DFT results

* (110) Fe5GaAl4 surface (P4/mmm), 8.1 Å film: HSE06 calculated band gap 0.00 eV
* (110) Sr2OTe surface (Cmcm), 16.2 Å film: HSE06 calculated band gap 2.42 eV
* (100) Co4Ni5 surface (I4/mmm), 11.0 Å film: r²SCAN calculated band gap 0.00 eV
* MnFe3B4 (Pc): r²SCAN calculated band gap 0.00 eV
* (10-10) Pd6Ge2As surface (P-62m), 5.9 Å film: HSE03 calculated band gap 0.00 eV
* Ru2CoAl3 (P-3m1): HSE06 calculated band gap 0.00 eV
* Bi2O2ClBr (P4mm): HSE06@PBE calculated band gap 3.26 eV
* (001) Nb8Pd surface (Fmmm), 13.7 Å film: r2SCAN+SOC calculated band gap 0.00 eV
* (010) Ca2GaAl2 surface (C2/m), 8.9 Å film: HSE06 calculated band gap 0.00 eV
* Zn2CdO3 (Cmc2_1): HSE06 calculated band gap 1.87 eV
* V4Pd (Fmmm), (010) surface, 8.5 Å film: SG4 calculated band gap 0.00 eV
* (110) La2AsSe surface (P4/mmm), 15.2 Å film: optB88-vdW calculated band gap 0.00 eV
* Ni2HfGe2 (I4/mmm), (100) surface, 7.6 Å film: WC calculated band gap 0.00 eV
* BiAlO3, (001) film, about 10 Å thick (on the ordered crystal's own axes): mBEEF calculated band gap 2.13 eV
* K2CuO2, (110) film, about 11 Å thick (on the ordered crystal's own axes): PBEsol+DMFT calculated band gap 1.49 eV
* FeSi2 (P4/mmm), (001) surface, 15.3 Å film: TM calculated band gap 0.00 eV [measured: bulk FeSi2 (Cmce): band gap 0.88 eV (thermal gap, extrapolated to 0 K, intrinsic resistivity)]